Simulation summary

## cleavage of free ReF2⁺ into ReF and F with the charge retained on the F fragment
ωB97M-V//ωB97X-D3(BJ) results
remark: not checked against measurements; a ground state's spin is unsure
dissociation energy D_0: 13.46 eV

## monoclinic hafnium(IV) oxide in P2_1/c, oxygen self-interstitial, charge +1, spin 1/2, about C1 symmetry, nucleus: Hf with 7 O at 2.04 to 2.29 Å, 3.58 Å from the atom with the most spin
HSE06 results
remark: the isotropic part lacks core polarization
smallest-magnitude principal value of the ¹⁷⁷Hf hyperfine tensor: -4.70 MHz
principal component of A(¹⁷⁷Hf) with the second-largest magnitude: -4.83 MHz
largest-magnitude principal value of the ¹⁷⁷Hf hyperfine tensor: -5.00 MHz

## an adlayer of NH on Si-terminated NbSi2(10-12), 1.53 nm² cell
r²SCAN+rVV10//rev-vdW-DF2 results
remark: not checked against measurements; the surface itself rearranges
E_f per adsorbate at 16.3 nm⁻² (average, referenced to NH3(g) and H2(g)): -0.42 eV
E_f per adsorbate at 17.6 nm⁻² (average, referenced to NH3(g) and H2(g)): -0.30 eV

## pristine copper (111) substrate, surface Cu atom (bonded to 9 Cu, and to N of the adsorbate; 0.1 Å above the adsorbate-free surface's top heavy atom) beside intact adsorbed NH3, coverage 1.14 per nm²
RPBE ΔSCF on r²SCAN+rVV10 geometries results
binding energy Eb of the copper 2p3/2 level with respect to the Fermi energy after calibration to one experimental line: 932.53 eV
Cu 2p3/2 relative binding energy (substrate line set to zero): -0.28 eV

## α-quartz SiO2 in P3221, As on Si's site next to C on O's site, charge 0, spin 1/2, about C1 symmetry, nucleus: C with 1 O at 1.35 Å, 1 Si at 1.85 Å and 1 As at 1.89 Å, part of the defect and with the most spin
HSE06 results
¹³C Fermi contact term a: 84.7 MHz
anisotropic ¹³C HFC A_aniso (A∥ = A_iso + 2A_aniso): 67.2 MHz
spin-up minus spin-down electron count in the atom's Voronoi cell: 0.723 electrons
site-projected net spin of s character (PAW sphere): 0.024 electrons
PAW-sphere p spin population of the atom: 0.358 electrons

## gas-phase protolysis Rh(C2H4)2(acac) + CH3OH → Rh(C2H4)2(CH3O) + Hacac, Hacac: acetylacetone (enol), acac: acetylacetonate
r²SCAN-D4//ωB97X-D3(BJ) results
remark: the same calculation in ωB97M-V missed its lab check on transition metals' reaction enthalpies
enthalpy of reaction at 298 K: 123.7 kJ mol⁻¹

## rock salt AlN with Dy on 8.33% of the cation sites, stress-free, one quasi-random Al44Dy4N48 cell
PBEsol results
remark: the same calculation in HSE06 missed its lab check; 4f levels left out
theoretical band-gap energy (counting any defect levels): 2.74 eV

## Mo(C4H6)(CO)⁻ + CO channel of dissociative attachment to Mo(C4H6)(CO)2 in the gas phase, ligand: butadiene
B2GP-PLYP-D3(BJ)//ωB97X-D3(BJ) results
remark: not checked against measurements; a ground state's spin is unsure
thermodynamic threshold energy at 0 K: 1.17 eV

## ZrO(OH)⁻ + OH channel of dissociative attachment to ZrO(OH)2 in the gas phase
ωB97M-V//ωB97X-D3(BJ) results
remark: not checked against measurements
thermodynamic threshold energy at 0 K: 4.09 eV

## isolated neutral Mg–P diatomic system, lowest electronic state found, relative to the separate atoms
scalar-relativistic r²SCAN results
remark: not checked against measurements
potential energy of interaction with the atoms 1.5 Å apart: 8.629 eV
potential energy of interaction with the atoms 1.6 Å apart: 5.653 eV
potential energy of interaction with the atoms 1.8 Å apart: 1.798 eV
potential energy of interaction with the atoms 2 Å apart: 0.031 eV
potential energy of interaction with the atoms 2.2 Å apart: -0.585 eV

## aqueous-phase redox equilibrium [Ru(C2O4)(H2O)4]⁺ + e⁻ ⇌ [Ru(C2O4)(H2O)4]⁰, ligand, in any protonation state: oxalate
ωB97M-V/C-PCM//B3LYP-D4 with no outer waters and a literature proton hydration energy results
remark: the same calculation in ωB97M-V/SMD missed its lab check
standard electrode potential vs SHE: 0.70 V

## gas-phase dissociation B(SiMe3)Cl2 → BCl2 + SiMe3
PBE0-D3(BJ)//ωB97X-D3(BJ) results
remark: not checked against measurements
bond dissociation energy D_0: 3.69 eV